DFT results

We ran r2SCAN meta-GGA on Cd substituting for Pt in L12 Pt3In (Pm-3m) (1 in 24) and found that its substitutional energy is -0.18 eV.

We ran r2SCAN meta-GGA on the neutral point defect V_Zn in SrMg2Zn2 (No. 139) (25-atom cell, from the pure elements) and found that its energy of formation is 0.84 eV.

We ran PET-MAD-S 1.6 (machine-learned potential) on NbVRu2 (No. 123) and found that its bulk modulus is 191 GPa.

We ran HSE06 hybrid DFT on Mg5In(100) surface (No. 38) (6.5 Å film) and found that its calculated bandgap is 0.00 eV.

When Pd2AuBi4 (R-3m) is calculated with MACE-MPA-0 (machine-learned potential), the elastic stiffness coefficient c44 is 21.04 GPa, the Hill-averaged Poisson ratio is 0.383, the longitudinal acoustic velocity (polycrystalline average) is 2.676 km/s, the vt (polycrystal) is 1.165 km/s and the Debye characteristic temperature from elastic data is 132.7 K.

We ran r2SCAN meta-GGA on the (101) surface of Mg4AgGa5 (P4/mmm) (11.9 Å film) (remark: doubtful: the cells may differ in a second way, such as a distortion that only some of them made, so their differences needn't come from the stated change) and found that its surface formation energy is 0.75 J/m^2.

When TaIr5(010) surface (No. 65) (5.8 Å film) is calculated with DFT-LDA, the density of states N(E) averaged over approximately EF ± 0.2 eV is 0.915 states/eV per atom.

We ran DFT-LDA on the point defect Se_As in KLi2As (No. 166) (1 in 16) (remark: doubtful) and found that its M_tot per cell is 0.005 μ_B and its largest atomic spin magnetic moment is 0.000 μ_B.

We ran HSE06 hybrid DFT on a neutral Mn vacancy in NbMnAs (P-62m) (27-atom cell) (remark: not the ground state) and found that its density of states N(E) averaged over approximately EF ± 0.4 eV is 0.359 states/eV per atom, its spin polarization near the Fermi level is 16.65 %, its M_tot per cell is 29.85 μ_B and its largest atomic spin magnetic moment is 3.920 μ_B.

When EuHBr (No. 129) is calculated with PBEsol+SOC, the total magnetic moment per atom is 2.32 μB per atom.

We ran PBEsol+DMFT on RuCo3Ge3Si (R3) and found that its maximum long-time d-shell magnetic moment in the paramagnetic phase is 0.279 μ_B and its maximum short-time (τ = 0) d-shell moment is 1.430 μ_B.

We ran HSE06 hybrid DFT on the neutral point defect V_La (next to 4 Ag, 8 La and 1 Sr) in SrLa2Ag (No. 99) (32-atom cell) and found that its density of states N(E) averaged over approximately EF ± 0.4 eV is 0.938 states/eV per atom.

When Sr substituting for Rb (12-fold site) in Rb3CrH6 (Fm-3m) (1 in 12) is calculated with r2SCAN+SOC (remark: doubtful: the moment doesn't fit the electron count, so bands are partly filled on this k-mesh), the M_tot per cell is 11.74 μ_B, the largest atomic spin magnetic moment is 2.990 μ_B and the highest atom-resolved orbital moment mL in absolute value is 0.016 μ_B.

We ran HSE03 on Y2Ni2Te (No. 187) and found that its density of states N(E) averaged over approximately EF ± 0.2 eV is 0.841 states/eV per atom.

When a nanosheet of SnPtSe4 (No. 12) (3 layers) is calculated with DFT-LDA, the VBM depth below vacuum is 5.56 eV.

We ran BEEF-vdW on Mg2HfIn (No. 123) and found that its density of states N(E) averaged over approximately EF ± 0.4 eV is 0.464 states/eV per atom.

We ran DFT (PBEsol) on a (010) film of TiTaO4 (about 11 Å thick (on the ordered crystal's own axes), with Se for the outermost O) and found that its electron work function is 4.82 eV.

We ran r2SCAN+SOC on the neutral point defect V_Al in Hf2RhAl3 (No. 166) (24-atom cell, from the pure elements) and found that its energy of formation is 2.87 eV.

When Y6Li2Cu10Sn3Ge9 (P1) (close pair) is calculated with vdW-DF2, the density of states N(E) averaged over approximately EF ± 0.4 eV is 0.330 states/eV per atom.

We ran MACE-MPA-0 (machine-learned potential) on YTaN2O (No. 26) and found that its Debye characteristic temperature from elastic data is 355.4 K.

We ran r2SCAN meta-GGA on Y2ZnGa3(11-20) surface (No. 156) (8.7 Å film) and found that its density of states N(E) averaged over approximately EF ± 0.2 eV is 0.417 states/eV per atom.

When TaRh2Zn (No. 139) is calculated with DFT (PBEsol), the mean atomic volume is 14.3 A^3/atom.

We ran HSE06 hybrid DFT on the point defect Ge_Si (next to 6 Fe, 1 Ir and 6 Si) in Fe3IrSi4 (No. 146) (1 in 16) (remark: doubtful) and found that its substitutional energy is 0.68 eV.

When InBiTe2(11-20) surface (No. 166) (9.0 Å film) is calculated with LDA (VWN) (remark: doubtful: it includes the strain energy of another functional's geometry), the surface formation energy is 0.41 J/m^2.